First-principles data

Calculations on Ru₂BiO₆ (space group #162) ((0001) plane strained biaxially by +2%) with DFT (r2SCAN) yield an ε⊥ (normal to the (0001) plane) of -3.123 %. With PET-OMat-S (machine-learned potential), we obtain for SnPtSe₄ (space group #74) a frequency of the lowest Γ-point optical mode (negative values denote imaginary frequencies) of 53.59 cm⁻¹.